Q: What does r2SCAN ΔSCF on r2SCAN+rVV10 geometries give for a surface Ru atom (bonded to 6 Al and 4 Ru, and to Ti of the adsorbate; 0.1 Å below the adsorbate-free surface's top heavy atom) beside intact adsorbed TiBr4 on pristine RuAl(110) (at a coverage of 1.00/nm²) (remark: its lab check passed, but had no case like this; partly dissociated, with a bond stretched by over 18%; at best metastable, as a reacted form is lower)?
A: The Ru 3d5/2 CLS relative to the substrate component is 0.50 eV, the initial-state term of ΔE_B(Ru 3d5/2) relative to the substrate line is 0.22 eV and the Ru 3d5/2 core-level shift from the substrate line (final-state part only) is 0.28 eV.